DFT results

Crystal; System; Theory; Band offset shift (InAs − GaSb) [eV]
Cl_i at the InAs/GaSb(001) heterointerface; 1.33×10¹⁴/cm²; HSE; 0.17